Simulation summary

Nb₂N [Pnma, orthorhombic] was studied in r2SCAN meta-GGA, where its magnetic moment equals 0.0 μB per atom.